Simulation summary

[r2SCAN+rVV10] hydrogen-terminated Si(001)-2×1 surface, reaction H* + H* → H2(g) (recombinative desorption; both atoms leave one Si atom) with both atoms from the first of two neighbouring top atoms that aren't dimerised (SiH-H and SiH-H), slab model with a 2.36 nm² lateral cell: zero-point vibrational energy correction to the barrier height = -0.11 eV, ΔE_ZPE of the reaction, with the products at infinite separation = -0.16 eV
[r2SCAN+rVV10] Cd-substituted wurtzite ZnO (25% cation-site substitution), (0001) thin film under -2% biaxial strain, one quasirandom Zn36Cd12O48 supercell: effective coordination number of zinc = 4.0, mean bond length around Zn = 1.961 angstrom, effective coordination number of cadmium = 4.0, mean bond length around Cd = 2.165 angstrom, effective coordination number of oxygen = 3.8, mean bond length around O = 1.992 angstrom
[transition-state theory on HSE06-D3(BJ)//r2SCAN+rVV10] AlN(10-10), with one NH2 on each top Al and one H on each top N, reaction N-H* + AlMe2(OiPr) → N-AlMe(OiPr)* + CH4 (first ligand exchange), 0.93 nm² cell (remark: r2SCAN+rVV10 missed its lab check on barriers; a higher saddle may lie on the way; other bonds change too): log10 of the rate constant in s⁻¹ from the adsorbed state at 100 °C = -2.8, log10 of the rate constant in s⁻¹ from the adsorbed state at 200 °C = 0.4, log10 of the rate constant in s⁻¹ from the adsorbed state at 300 °C = 2.4, log10 of the rate constant in s⁻¹ from the adsorbed state at 400 °C = 3.9
[LAK on r2SCAN geometries] amorphous oxide of In and Ga in the atomic ratio 1:2, O atom (bonded to 2 In and 2 Ga at 2.03 to 2.12 Å), quenched structure 2, no defects (remark: such values missed their lab check; a learned potential made the glass): ¹⁷O quadrupolar coupling constant C_Q = -2.20 MHz
[RPBE//PBE0-D3(BJ)] gas-phase reaction SiBr3CH3 → SiBr2CH2 + HBr: ΔH_rxn at 298 K = 288.6 kJ/mol
[r2SCAN+rVV10] a 2-atom Sb cluster on Ta(110), lowest flat-lying form: shortest Sb-Sb internuclear distance in the cluster = 3.05 angstrom, nearest-neighbour distance to surface Ta = 2.77 angstrom, sum of the Bader charges of the cluster atoms = -1.10 e, Σm_Hirshfeld over the cluster atoms (spin only) = 0.0 μ_B, cluster–substrate binding energy excluding the relaxation of the detached cluster (positive = bound) = 7.62 eV
[ωB97X-D3(BJ)] gaseous AlBrI⁻, singlet, anion of: bromoiodoaluminium: distance between Al and Br = 2.441 angstrom, distance between Al and I = 2.690 angstrom, angle Br-Al-I = 98 °
[r2SCAN+rVV10] clean β2(2×4)-reconstructed GaAs(001), reaction GaCl3(g) → GaCl2* + Cl* (dissociative adsorption; GaCl2 goes to the Ga atom and Cl to the As atom) at a threefold atom at the trench's edge and the dimer atom that it bears (bare Ga and bare As), slab model with a 2.55 nm² lateral cell: difference in zero-point energy between the transition state and the adsorbed state = -0.03 eV, ΔE_ZPE of the TS with respect to the separated reactants = -0.01 eV, ZPE contribution to the adsorption energy of the precursor state before reaction = 0.02 eV
[r²SCAN] amorphous indium gallium zinc oxide with an atomic ratio of In:Ga:Zn = 1:2:1, O atom (bonded to 1 In, 1 Ga and 1 Zn; 3.81 Å from the defect) at an O vacancy holding two H (charge 0; as two H on metals; the missing O was bonded to 1 In, 2 Ga and 1 Zn; nearest metals Ga at 1.8 Å, Ga at 2.1 Å, In at 2.1 Å, Zn at 2.6 Å and Zn at 3.6 Å) (remark: not checked against measurements; a learned potential made the glass; with the core hole its sign may differ): initial-state ΔBE(O 1s) vs. the O mean in the defect-free film = -0.31 eV, ΔE_B(O 1s, initial state) with respect to the same site in the defect-free cell = 0.14 eV
[ωB97M-V without VV10//ωB97X-D3(BJ)] gaseous AuMe(PMe3), name: methyl(trimethylphosphine)gold: net dipole moment = 6.11 D
[a collision-limit estimate on PBE0-D3(BJ)] gas-phase reaction Se(NEtMe)2 → Se(NEtMe) + NEtMe (remark: not checked against measurements): log10 of an upper bound on the high-pressure rate constant in s⁻¹ at 200 °C = 2.5, log10 of an upper bound on the high-pressure rate constant in s⁻¹ at 300 °C = 5.6, log10 of an upper bound on the high-pressure rate constant in s⁻¹ at 400 °C = 7.8
[RPBE at r2SCAN's lattice] bixbyite In2O3 (Ia-3), C on O's site next to W on In's site, charge +1, C1 symmetry, local vibrational mode: the highest of 2, mainly a stretch of W-C (remark: its lab check passed, but had no case like this): mode frequency (harmonic) = 987 cm^-1
[r2SCAN on r2SCAN+rVV10 geometries] amorphous C96H54 (a-C:H, [H] = 36 at.%), one Kr atom, at the bottleneck in one periodic cell, closest contact 2.14 Å between Kr of the gas and H of the glass, opening centred 1.64 Å from the nearest atom of the undisturbed structure (remark: not checked against measurements; the glass is a bond-switching model): permeation barrier (highest point on the lowest-barrier path through the glass, relative to the free gas) = 2.70 eV, migration barrier from the lowest-energy site to the highest saddle point on the most favorable path through the glass = 2.79 eV
[r2SCAN ΔSCF on r2SCAN+rVV10 geometries] clean NiSi(010) (Pnma setting, b the shortest axis), C atom (bonded to 3 H and C) of intact adsorbed HNEtMe, coverage = 0.89/nm2 (remark: not checked against measurements; the thin slab distorts; the surface is metastable, as it has a lower form): initial-state part of the C 1s shift (relative to C bonded to 3 H and C in gaseous HNEtMe, after adding the adsorbate-free surface's work function) = 1.70 eV
[GGA-PBEsol] perovskite SrTiO3 with 1 La for Sr and 1 Al for Ti in 4 formula units, lowest arrangement found, (111) film at +2% biaxial strain, space group P1, pseudocubic axes a ≤ b ≤ c, single domain at 0 K and fixed strain (remark: the same calculation in r2SCAN+rVV10 missed its lab check; functionals disagree on how polar it is; for one orientation of the dopants; seems to include a switch that may be irreversible; the cell is polar, so this may be a frozen ferroelectric's response; r2SCAN+rVV10 missed a lab check of how strain shifts anatase's soft mode; omits the quantum motion that keeps real SrTiO3 non-polar): induced out-of-plane polarisation at a field of 1 MV/cm, in the softer sense = 16.99 μC/cm², stored energy density U (E = 1 MV/cm, out of plane, softer polarity) = 7.93 J/cm³
[r²SCAN] fcc gold (remark: not checked against measurements): electron-phonon coupling parameter = 0.208, transport electron-phonon coupling constant λ_tr = 0.205, ω_log = 8.71 meV [experiment: electron–phonon coupling constant 0.13 (femtosecond pump-probe reflectivity)]
[GGA-PBEsol] wurtzite-phase Ga0.75Sc0.25N in which 2.08% vacancies on the cation sublattice are compensated by 2.08% vacancies on the nitrogen sublattice, fully relaxed Ga35Sc12N47 supercell, one special quasi-random structure (remark: not checked against measurements): kt² = 6.1 %
[B2GP-PLYP-D3(BJ)//ωB97X-D3(BJ)] gas-phase electron-impact dissociative ionization e + SiH2F2 → SiH2F⁺ + F + 2e (remark: not checked against measurements): thermochemical threshold E_th(0 K) = 14.79 eV
[r²SCAN] amorphous In-Ga-Zn oxide (In:Ga:Zn = 1:1:2), Zn atom (bonded to 4 O; 3.90 Å from the defect) at an O vacancy holding one H (charge +1; as H on metal; the missing O was bonded to 2 In and 2 Zn; nearest metals Zn at 1.9 Å, In at 2.1 Å, In at 2.5 Å, Zn at 3.0 Å and Ga at 3.4 Å) (remark: such values missed their lab check; a learned potential made the glass): C_Q(⁶⁷Zn) = -5.8 MHz, asymmetry η_Q of the quadrupole coupling tensor = 0.10
[optB88-vdW//rev-vdW-DF2] NH* → H* + N* on the Si-terminated IrSi(011) surface (b < a < c setting) (remark: not checked against measurements): surface reaction energy ΔE, each adsorbate in its own cell = 0.67 eV
[harmonic transition-state theory on RPBE//rev-vdW-DF2] reaction TiF4* + Al* → TiF3* + AlF* on Al-terminated γ-TiAl(110) (remark: the saddle is only one stage's, and another may be higher; DFT didn't follow the whole path): log10 of the forward rate coefficient in s⁻¹ per surface site at 200 °C, for unit coverages of the reactants = 7.6, log10 of the forward rate coefficient in s⁻¹ per surface site at 300 °C, for unit coverages of the reactants = 8.5, log10 of the forward rate coefficient in s⁻¹ per surface site at 400 °C, for unit coverages of the reactants = 9.2
[ωB97X-D3(BJ)] exchange reaction BBr3(g) + AlH(CH3)2(g) → BHBr2(g) + Al(CH3)2Br(g): length of the new boron–hydrogen bond in the first reaction product = 1.19 angstrom, Mayer bond order (MBO) of the newly formed B–H bond in the first product = 0.99, q_B (Hirshfeld, product 1) = 0.12 e, new Al–Br bond length in the second product = 2.27 angstrom, second-product Mayer bond order for the newly created Al–Br bond = 1.12, Hirshfeld (stockholder) charge on the second product's Al atom = 0.55 e
[PBE0-D3(BJ)//ωB97X-D3(BJ)] gas-phase dissociation BCl3(NCMe) → BCl3 + MeCN, NCMe: acetonitrile (remark: not checked against measurements): bond dissociation energy D_0 = 0.40 eV
[RPBE//rev-vdW-DF2] the reaction 2 RhH(PF3)4(g) + 9 Al(CH3)3(g) + 7/2 H2(g) → Rh2Al9(s) + 8 PF3(g) + 18 CH3(g) + 9 CH4(g) (remark: this method missed its lab check, putting depositions too far uphill): electronic reaction energy ΔE_r = 21.44 eV, thermodynamic driving force as ΔG of reaction at 200 °C, each gas at 1 bar = 7.68 eV, thermodynamic driving force as ΔG of reaction at 300 °C, each gas at 1 bar = 5.08 eV, thermodynamic driving force as ΔG of reaction at 400 °C, each gas at 1 bar = 2.55 eV